We ran r2SCAN on mode I cleavage on (11-20) in carborundum (SiC) (P6<sub>3</sub>mc, hexagonal) (4H polytype, cut between atomic planes 1.54 Å apart, with Si and C outermost on both sides) and found that its bonds cut per unit area of the cleavage plane is 14.9 per nm² and its longitudinal modulus along the plane normal is 528 GPa.